Computed values

Formula & Symmetry & Method & K 3p electron count per atom (filled states) & Potassium 3p band centre (filled states only, valence band top at zero) [eV] & Zn 3d electron count per atom (filled states) & Zinc 3d band centre (filled states only, valence band top at zero) [eV] & Fe 3d electron count per atom (filled states) & Iron 3d band centre (filled states only, valence band top at zero) [eV] \\
\hline
Fe2ZnK3F9 & C2, #5 & r2SCAN+U & 6.0 & -13.23 & 10 & -5.48 & 6.1 & -3.28 \\